First-principles data

LC-ωPBE-D3(BJ)/SMD//B3LYP-D4 gives the aqueous cleavage of the Cd-S bond of Cd(OH)(H2O)2-SH (a cluster model of CdS) by water (3 further explicit waters, in pure water, hydrolysis) (remark: this method missed its lab check; the change with temperature is unreliable; the metal has fewer neighbors than in many solids, so may react far more easily than its film; the metal may hold too few waters; ωB97M-V's barriers on metals are below measured ones) a log₁₀(k_TST/s⁻¹) per bond (pure H₂O, 80 °C) of 2.3 and a log₁₀(k_TST/s⁻¹) per bond (pure H₂O, 160 °C) of 2.4.

r²SCAN+rVV10 predicts that a substrate-free HfO₂ film with a thickness of 6 cation layers, cut parallel to the (001) plane of the polar Pca21 crystal (polar axis c, 1×2 cell, with 2 × (OH⁻ added on the positive face and H⁺ added on the negative face), doped with 2 Nd for Hf and 1 O vacancy per 52 Å² cell, dopants in the middle layers) (remark: not checked against measurements; the doped film is only metastable) has an average change in bond vectors upon doping, cation layer 1 counted from the polarization-positive face of 0.03 angstrom, an average change in bond vectors upon doping, cation layer 2 counted from the polarization-positive face of 0.06 angstrom, an average change in bond vectors upon doping, cation layer 3 counted from the polarization-positive face of 0.20 angstrom, an average change in bond vectors upon doping, cation layer 4 counted from the polarization-positive face of 0.42 angstrom, an average change in bond vectors upon doping, cation layer 5 counted from the polarization-positive face of 0.53 angstrom and an average change in bond vectors upon doping, cation layer 6 counted from the polarization-positive face of 0.49 angstrom.

r²SCAN with HSE06 band edges gives Au at an interstitial site in zircon-type ZrSiO₄ (remark: a lower state may be missing; the guest may have taken a host atom's site; the carriers may be the host's own; such peaks were too low in GaN) a peak photon energy emitted if hole capture by the -1 charge state is radiative of 1.88 eV.

r²SCAN+rVV10 gives the band of the C-C stretch of CH3 bonded to C (mixed with the rock of CH3 bonded to C; the higher in wavenumber of 2 such; 2 modes per cell) at the reacting site after the step N-H* + Hf(NEtMe)4 → N-Hf(NEtMe)3* + HNEtMe on (0001) surface of β-Si₃N₄ bearing 6.0 NH₂ and 6.0 NH per square nanometer (1.5 nm² cell) (remark: the product may have lower forms) a d_avg of the bonds involved in the stretching mode of 1.530 angstrom, a bond-parallel Cartesian force constant k∥ between the two bonded atoms of 16.7 eV/Å² and a relative contribution of the named vibration to the band of 36 %.

rev-vdW-DF2 predicts that O atom on the mixed Al/Ir-terminated IrAl(110) surface carrying 11.7 extra Al per nm² (1.02 nm² cell) (remark: this method missed its lab check on clean surfaces) has an E_f (vs. H₂O(g), H₂(g)) of -2.08 eV and a ΔE_ads relative to the clean surface (positive = weaker adsorption) of -1.71 eV.

DFT (r2SCAN) predicts that vacancy-mediated Pt diffusion in NbC (Fm-3m) (on Nb's site, paired with a vacancy of Nb, rich limits set by the pure elements or spontaneous vacancies, ignoring other compounds) (remark: this method missed its lab check; diffusion in real samples may be far faster) has an activation energy of diffusion with equilibrium vacancies, Nb-rich of 6.66 eV and an activation energy of diffusion with equilibrium vacancies, C-rich of 6.60 eV.

DFT (r2SCAN) gives an O atom (bonded to 2 In and 2 Ga at 1.89 to 2.31 Å) in In-Ga-O in the amorphous phase (In:Ga at. ratio 1:1) (defect-free, quenched sample 8) (remark: such values missed their lab check; a learned potential made the glass; the sign means little, as η is near 1) an electric quadrupole coupling constant C_Q of the O-17 nucleus of 2.99 MHz and an EFG tensor asymmetry of 0.95.

r²SCAN-D4//ωB97X-D3(BJ) gives an intermediate complex in the ligand exchange SnCl₂ + AlI₃ → SnClI + AlClI₂ in the gas phase (singlet, with both the old and the new bonds) (remark: not checked against measurements) a ΔH(298 K) relative to separated reactants of -119.6 kJ mol⁻¹.

transition-state theory on r²SCAN+rVV10 with PBEsol's prefactor predicts that a single Zn adatom at a close-packed step of Ta(110) (remark: this method missed its lab check on barriers; the program warned about an electronic state; the slab's magnetism may be an artefact) has a terrace site-to-site jump frequency per path at 25 °C of 5.7e+08 s⁻¹, a terrace site-to-site jump frequency per path at 100 °C of 2.7e+09 s⁻¹, a terrace site-to-site jump frequency per path at 250 °C of 1.6e+10 s⁻¹ and a terrace site-to-site jump frequency per path at 400 °C of 4.2e+10 s⁻¹.

hybrid DFT (HSE06) gives Pd at an interstitial site in gamma-InSe (R3m) (remark: a lower state may be missing; this method missed its lab check) a maximum stable charge state, q_max of 1 e and a minimum stable charge q_min of 0.00 e.

HSE06 on r²SCAN geometries gives an O atom (neighbours Ga at 1.86 Å (which has 3 O), Ga at 1.90 Å (4 O), Zn at 2.07 Å (5 O), Zn at 2.46 Å (5 O); 2.83 Å from the defect) at an O vacancy holding one H (charge 0; as H on metal; the missing O was bonded to 1 Ga and 2 Zn; nearest metals Zn at 1.6 Å, Ga at 1.9 Å, Zn at 1.9 Å, Zn at 3.1 Å and Zn at 3.5 Å) in amorphous Ga-Zn oxide (Ga:Zn = 1:5) (remark: a learned potential made the glass; it may ionize in a larger cell; this form is never the stable one in HSE06) a s-orbital spin population in the atom's PAW sphere of 0.008 electrons and a np↑ − np↓ within the atomic PAW sphere of 0.061 electrons.

r²SCAN+rVV10 predicts that one Ru atom adsorbed on two Zn monolayers grown pseudomorphically on Cu(100) (remark: a lower site may have been missed; the adatom is metastable, as it's lower once it enters or rearranges the surface; the adatom is partly embedded, or the surface buckles under it; the added element's arrangement is assumed) has an adatom–Zn bond length (shortest) at the most stable site of 2.35 angstrom, a perpendicular height over the clean surface's highest atom, in the most favorable site of 1.22 angstrom, a Bader charge q in the most favorable site of -0.45 e and a magnitude of the Hirshfeld atomic spin population N↑ − N↓ of the adatom at the minimum-energy site of 0.97 μ_B.

DFT (r2SCAN) predicts that Be substituting for Pd in amorphous Pd₈₀Si₂₀ (mean over sites) (remark: not checked against measurements; a learned potential made the glass) has an energy of substitution with Be and Pd chemical potentials taken from the bulk elements of 0.09 eV.

HSE06 on r²SCAN geometries predicts that nickel interstitial in amorphous InGaZnO₄ (mean over cells' lowest sites) (remark: not checked against measurements; a learned potential made the glass) has a (3+/2+) charge transition level above the VBM of 0.66 eV.

LAK on r²SCAN geometries gives a Ga atom (bonded to 5 O; 3.66 Å from the defect) at an O vacancy holding one H (charge +1; as H on metal; the missing O was bonded to 3 In and 1 Zn; nearest metals In at 2.0 Å, In at 2.1 Å, Zn at 2.5 Å, In at 2.6 Å and Zn at 3.2 Å) in In-Ga-Zn oxide (amorphous, 2:1:3 metal atomic ratio) (remark: such values missed their lab check; a learned potential made the glass) a ⁷¹Ga quadrupole coupling constant (C_Q) of -10.7 MHz.

RPBE//r²SCAN+rVV10 predicts that the etch step (*Ge)3GeF + HCl(g) → (*Ge)2GeClF + *GeH (HCl breaking the Ge-Ge back bond) on Ge(111), with one F on each top Ge atom (1.25 nm² cell) (remark: not checked against measurements) has a ΔE_ads before reaction (negative if bound) of 0.23 eV and a ΔE_rxn (separated reactants → product) of 0.93 eV.